With r²SCAN+D4, we obtain for C₆H₁₈AlCl₃N₂ (Pnma, #62) (ε_[100] = +1%, uniaxial) a mean electron mass of 1.14 electron masses.